Task: estimate the r²SCAN result for an O atom (neighbours Ga at 1.89 Å (which has 5 O), Ga at 2.04 Å (6 O), Ga at 2.08 Å (5 O), In at 2.09 Å (5 O); 2.72 Å from the defect) at an O vacancy (charge +1; the missing O was bonded to 2 In and 2 Ga; nearest metals Ga at 2.1 Å, In at 2.2 Å, In at 2.2 Å, Ga at 2.6 Å and Ga at 3.1 Å) in non-crystalline In-Ga oxide of metal composition In:Ga = 1:5 (remark: a learned potential made the glass; this form is never the stable one in HSE06).
Answer: local s spin magnetization inside the PAW sphere 0.006 electrons and atomic p spin population (PAW sphere) 0.052 electrons

Task: estimate the optB88-vdW//rev-vdW-DF2 result for the reaction CH2NHC* → CH2NC* + H* on Si-terminated CoSi2(111) (remark: not checked against measurements).
Answer: reaction energy with each species adsorbed separately 0.37 eV